DFT results

crystal; space group; case; method; remark; result
hexagonal Cu7Ag; P-6m2, no. 187; +1.5% biaxial strain parallel to (10-10), zero out-of-plane strain; DFT (PBEsol); -; "electronic density of states near the Fermi level (within about 0.2 eV) 0.350 states/eV per atom; E_strained − E_unstrained 4.977 meV/atom; average in-plane stress (tensile positive) 4.600 GPa"
VSe; P63/mmc; +2.4% biaxial strain in the (10-10) plane; DFT-LDA; not the ground state; "electronic density of states near the Fermi level (within about 0.2 eV) 1.165 states/eV per atom; average vF 2.056 10⁵ m/s; spin polarisation near the Fermi level 65.64 %; maximum site-projected spin moment 2.863 μ_B"
orthorhombic PdCuPSeS; Cmc2_1, no. 36; -; DFT (PBEsol); -; electronic density of states near the Fermi level (within about 0.2 eV) 0.239 states/eV per atom
orthorhombic MnFeGe; Pmmn, no. 59; +2.4% (001) biaxial strain; PBEsol+SOC; -; "electronic density of states near the Fermi level (within about 0.2 eV) 0.588 states/eV per atom; maximum site-projected spin moment 2.802 μ_B; maximum absolute local orbital moment 0.063 μ_B"
monoclinic Ba4PtNi; C2/m, no. 12; -; hybrid DFT (HSE06); -; electronic density of states near the Fermi level (within about 0.2 eV) 0.463 states/eV per atom
orthorhombic Sc3SiS2; Immm, no. 71; -1% (001) biaxial strain; DFT-LDA; -; electronic density of states near the Fermi level (within about 0.2 eV) 0.321 states/eV per atom
trigonal Sc2TiO3; P-3m1, no. 164; lattice parameters set to Sc2TiN3 values; DFT (PBEsol); -; electronic density of states near the Fermi level (within about 0.2 eV) 0.472 states/eV per atom
hexagonal Au5Cu; P-62m, no. 189; -; OFR2; -; electronic density of states near the Fermi level (within about 0.2 eV) 0.304 states/eV per atom